Computed values

a regular Si-Si bond near the interface of SiO2 on Si(001) (model 3), 1.6 Å into the Si from interface 1, at a site bonded to 1 O + 3 Si, Fermi level at the VBM of Si
functional: DFT-r2SCAN
remark: one site in one model; not checked against measurements
E_form in charge state q = +1, referenced to the as-built neutral configuration: 1.22 eV
E_form in charge state q = 0, referenced to the as-built neutral configuration: 0.00 eV